Computed values

Task: estimate the r²SCAN result for amorphous tungsten-lanthanum (76 at.% W and 24 at.% La) (remark: a learned potential made the glass; the density missed its lab check).
Answer: mean coordination by solid-angle shells 12.233 and mean bond length by solid-angle shells 3.109 Å

Task: estimate the r²SCAN result for CsHgIrF6 [P312].
Answer: Hg-site Vzz 18.3 ×10²¹ V/m² and asymmetry parameter η of the Hg EFG tensor 0.00

Task: estimate the r²SCAN result for La4Ir2Sb [Cmcm].
Answer: density of states at the Fermi level with spin-orbit coupling 0.76 per eV per atom

Q: What does r²SCAN give for Zr(SO4)2 [Pnma] (at 300 K)?
A: The phonon frequency at which cumulative κ_lat reaches 50% of the total is 76 cm⁻¹ and the phonon frequency at which cumulative κ_lat reaches 90% of the total is 290 cm⁻¹.

Task: estimate the r²SCAN result for Cs3Rb2OsO6 [C2/m].
Answer: Os-site Vzz 17.2 ×10²¹ V/m² and asymmetry parameter η of the Os EFG tensor 0.27

Q: What does HSE give for P on Ge's site in AgGeSiP3 [Cm]?
A: The transition level ε(0/−1) measured from the VBM is 0.06 eV and the transition level ε(0/−1) measured down from the CBM is 0.26 eV.

Q: What does r2SCAN with HSE06 band edges give for a K_Cd center in K3Cd2SbO6 [C2/m] (growth conditions most conducive to defect formation) (remark: further charges may be stable)?
A: The formation energy at the VBM for charge state 0 is 1.49 eV.

Q: What does r2SCAN with HSE06 band edges give for the Rh2Si/InGaAs2(001) interface (remark: this method failed a lab check: a barrier's change between two contacts on one III–V crystal; this method failed a lab check: a barrier's change between two nitrides or other such compounds on Si or Ge)?
A: The n-type Schottky barrier is 0.11 eV and the p-type Schottky barrier is 0.41 eV.

Q: What does r2SCAN+rVV10 give for Rb5HfS4 [Pmmn]?
A: The theoretical minimum vertical gap between the valence and conduction bands is 0.55 eV and the theoretical electronic band gap Eg with SOC included is 0.41 eV.

Task: estimate the r²SCAN result for ZnGa2SeS3 [P1].
Answer: 1D u_rms(Zn) at 298 K 0.107 angstrom, 1D u_rms(Ga) at 298 K 0.095 angstrom, 1D u_rms(Se) at 298 K 0.094 angstrom and 1D u_rms(S) at 298 K 0.096 angstrom

Q: What does r2SCAN with HSE06 band edges give for a C_O center in Sc2(SeO3)3 (scandium selenite) [P6_3/m] (12i site at (0.17, 0.75, 0.58)) (remark: further charges may be stable)?
A: The transition level ε(+4/+2) measured from the VBM is 1.33 eV and the transition level ε(+4/+2) measured down from the CBM is 4.38 eV.

Task: estimate the HSE06 + SOC result for n-type carriers in hexagonal sodium antimonide.
Answer: highest power factor normalised by the relaxation time at 900 K with a Seebeck coefficient of magnitude no less than 100 microvolts per K 6.4 ×10¹⁰ W/(m K² s)

Q: What does HSE06 + SOC give for Ag2HgGeSe2S2 [Fmm2]?
A: The conductivity-to-relaxation-time ratio (undoped, a direction, 600 K) is 0.0020 ×10¹⁸ per Ω m s, the conductivity-to-relaxation-time ratio (undoped, a direction, 900 K) is 0.054 ×10¹⁸ per Ω m s, the undoped electrical conductivity over relaxation time along the b axis at 600 K is 0.0019 ×10¹⁸ per Ω m s, the undoped electrical conductivity over relaxation time along the b axis at 900 K is 0.053 ×10¹⁸ per Ω m s, the c-axis electrical conductivity per relaxation time σ/τ of the undoped material at 600 K is 0.0015 ×10¹⁸ per Ω m s and the c-axis electrical conductivity per relaxation time σ/τ of the undoped material at 900 K is 0.041 ×10¹⁸ per Ω m s.

Task: estimate the r²SCAN result for LiScSiO4 [Pnma] (at a temperature of 300 K).
Answer: heat-capacity-weighted relative anharmonic linewidth (% of phonon frequency) 2.7

Task: estimate the r2SCAN+rVV10 result for the 197Au Mössbauer spectrum of Y3Au3Bi4 [I-43d].
Answer: nuclear quadrupole splitting of Au 0.09 mm/s, Au-site Vzz 0.85 ×10²¹ V/m² and asymmetry parameter η of the Au EFG tensor 0.00

Task: estimate the HSE result for a H_i center in La10Se19 [P4_2/n].
Answer: transition level ε(+1/−1) measured from the VBM 0.82 eV and transition level ε(+1/−1) measured down from the CBM 0.23 eV

Q: What does r²SCAN give for amorphous gallium-selenium (17 at.% Ga and 83 at.% Se)?
A: The static relative permittivity εr is 11.322.

Q: What does r²SCAN give for Zr2NiPtCu2In2 [P-4m2]?
A: The Pt-site Vzz is -1.74 ×10²¹ V/m² and the asymmetry parameter η of the Pt EFG tensor is 0.00.

Task: estimate the r2SCAN+rVV10 result for NiGa2Te4 [P1].
Answer: RMS atomic displacement (Te, a axis, 298 K) 0.116 angstrom, √⟨u_b²⟩ of Te at 298 K 0.112 angstrom and rms thermal displacement of Te atoms parallel to c at 298 K 0.112 angstrom

Q: What does r²SCAN give for the 193Ir Mössbauer spectrum of MgIr2B2 [I4/mmm]?
A: The nuclear quadrupole splitting of Ir is 5.37 mm/s, the Ir-site Vzz is 34.8 ×10²¹ V/m² and the asymmetry parameter η of the Ir EFG tensor is 0.00.

Task: estimate the r2SCAN+rVV10 result for Cs2HgZn2Se4 [C2/m].
Answer: Hg quadrupolar coupling constant CQ (absolute value) 430 MHz and position of the highest-frequency peak in the mercury NQR spectrum 215 MHz

Q: What does r2SCAN+U give for dwornikite (NiSO4·H2O) (at a temperature of 300 K)?
A: The percent of heat-carrying phonon scattering due to four-phonon processes is 12 and the percentage of κ_lat carried by phonon coherences is 5.

Q: What does r²SCAN give for the 197Au Mössbauer spectrum of CaAuIn4 [Cmcm]?
A: The nuclear quadrupole splitting of Au is 0.38 mm/s, the Au-site Vzz is 3.52 ×10²¹ V/m² and the asymmetry parameter η of the Au EFG tensor is 0.22.

Q: What does r²SCAN give for the 197Au Mössbauer spectrum of Sr3AuSi2 [Pnma]?
A: The nuclear quadrupole splitting of Au is 5.09 mm/s, the Au-site Vzz is 48.0 ×10²¹ V/m² and the asymmetry parameter η of the Au EFG tensor is 0.04.